At the hybrid DFT (HSE06) level, Hg₃Mg₂PbSe₃Te₃ (Cm) shows an average of the 4 shortest interatomic distances from the Pb site of 3.019 Å.

At the DFT (r2SCAN) level, C₄GePbSi₄ (Cm) shows an average of the 4 shortest interatomic distances from the Pb site of 2.303 Å.

At the DFT (r2SCAN) level, HgPb₃Te₄ (Pm) shows an average of the 4 shortest interatomic distances from the Pb site of 3.164 Å.

At the DFT (r2SCAN) level, Pb₃Si₂Sn₅ (Cm) shows an average of the 4 shortest interatomic distances from the Pb site of 2.888 Å.